First-principles data

Q: What does HISS give for a substitutional phosphorus impurity at the oxygen site in monoclinic HfO2 (4-coordinate O site, mean O–Hf bond length 2.20 Å, spin-only moments 1 μB (charge +4) and 0 μB (charge +3)) (remark: it has rearranged away from the named sites; one charge is never the lowest (negative U); an unsure charge correction; the host also self-traps holes; such barriers missed their lab check, and real ones can be far lower)?
A: The classical capture barrier from the configuration-coordinate curves (hole capture at charge +3) is 0.38 eV and the Marcus capture barrier (hole capture at charge +3) is 0.35 eV.